Calculated properties

DFT-PBEsol run on orthorhombic MnV5Co8Ga2 (Amm2, no. 38) (remark: doubtful: it relaxed to a cell whose proportions differ from the given one's by over 8%) finished: calculated band gap = 0.00 eV
DFT-r2SCAN run on tetragonal ordered Ba0.5Sr0.5CdCr2O8 (P-4m2, no. 115) finished: calculated band gap = 2.58 eV
DFT-PBEsol run on orthorhombic Mn(010) slab (Cmcm, no. 63), film thickness 13.7 Å finished: calculated band gap = 0.00 eV; vs measured: bulk Mn (β, P4132): band gap = 0 eV (metallic, no gap)
HSE06@PBE run on CdCl2-type CdBr2, isolated sheet, 2-layer-thick film finished: calculated band gap = 4.18 eV; vs measured: bulk CdBr2 (R-3m): band gap = 4.5 eV
PBEsol+SOC run on Na3Li3Zn2NiO6 (P31m) finished: calculated band gap = 0.00 eV
DFT-PBEsol run on orthorhombic BaCu2HfSe4(010) slab (I222, no. 23), film thickness 11.5 Å finished: calculated band gap = 1.49 eV
HISS+SOC run on BaRhPtIn2 (P4/nmm), (100) surface, 7.0 Å film finished: calculated band gap = 0.00 eV
HSE03+SOC run on hexagonal CaCuSb(11-20) slab (P63/mmc, no. 194), film thickness 6.6 Å finished: calculated band gap = 0.93 eV
DFT-HSE06 run on monoclinic MnSnSe4 (P2/m, no. 10) finished: calculated band gap = 0.00 eV
DFT-PBEsol run on tetragonal ordered ScSe0.8S0.2 (I4/m, no. 87) finished: calculated band gap = 0.00 eV
DFT-r2SCAN run on Co2Pd2Ni5, (100) film, about 10 Å thick (on the ordered crystal's own axes) finished: calculated band gap = 0.00 eV
DFT-HSE06 run on Hf5TaC6 (C2/m) finished: calculated band gap = 0.00 eV